DFT results

hexagonal La2O3 (P-3m1), Al on La's site next to F on O's site, charge 0, spin 1/2, on the O site with 6 La at a mean 2.73 Å, about C1 symmetry, nucleus: La with 6 O at 2.34 to 2.94 Å and 1 F at 2.72 Å, with the most spin
functional: DD-PBE0 on HSE06 geometries
remark: the cell is far too small for this state; the isotropic part lacks core polarization
isotropic HFCC for lanthanum-139: 51.5 MHz
anisotropic HF constant b of ¹³⁹La (defined by A∥ = a + 2b): 9.85 MHz

monoclinic hafnium oxide (No. 14), (La(Hf) + Nb(Hf)) complex, charge +2, spin 1, about C1 symmetry, nucleus: La with 7 O at 2.31 to 2.43 Å, part of the defect, 4.3 Å from the atom with the most spin
functional: r2SCAN on HSE06 geometries
remark: the isotropic part lacks core polarization
isotropic HFCC for lanthanum-139: 76.7 MHz
anisotropic HF constant b of ¹³⁹La (defined by A∥ = a + 2b): 18.9 MHz

zircon-type ZrSiO₄, (La(Zr) + Hᵢ) complex, charge +2, spin 1, about C1 symmetry, nucleus: La with 8 O at 2.32 to 2.48 Å and 1 H at 2.67 Å, part of the defect, 4.73 Å from the atom with the most spin
functional: PBEsol on HSE06 geometries
remark: the defect's images may have set the spin's place; the isotropic part lacks core polarization
isotropic HFCC for lanthanum-139: 15.5 MHz
anisotropic HF constant b of ¹³⁹La (defined by A∥ = a + 2b): 11.9 MHz

ordered Hf₀.₅Zr₀.₅O₂ (No. 7), (Al(Hf) + La(Zr)) complex, polar orthorhombic phase, Hf and Zr in alternate (001) planes, charge -1, spin 1/2, about C1 symmetry, nucleus: La with 8 O at 2.32 to 2.75 Å, part of the defect, 2.5 Å from the atom with the most spin
functional: DD-PBE0 on HSE06 geometries
remark: this charge is never the stable one; the isotropic part lacks core polarization
isotropic HFCC for lanthanum-139: 40.5 MHz
anisotropic HF constant b of ¹³⁹La (defined by A∥ = a + 2b): 18.2 MHz

monoclinic zirconia (No. 14), (Ga(Zr) + La(Zr)) complex, charge -1, spin 1/2, about C1 symmetry, nucleus: La with 7 O at 2.24 to 2.52 Å, part of the defect, 4.44 Å from the atom with the most spin
functional: DD-PBE0 on HSE06 geometries
remark: this charge is never the stable one; the isotropic part lacks core polarization
isotropic HFCC for lanthanum-139: 86.4 MHz
anisotropic HF constant b of ¹³⁹La (defined by A∥ = a + 2b): 21.4 MHz